Calculations on Ti at the Si position neighboring antisite C on the Si sublattice in 4H-SiC (P63mc, No. 186) (4H polytype, charge 0, C1 symmetry) with r²SCAN (remark: the defect has a further local mode, which wasn't calculated) yield a mean distance from C to 3 C neighbours (for the defect's C) of 1.658 Å and a net spin moment of 0 μB.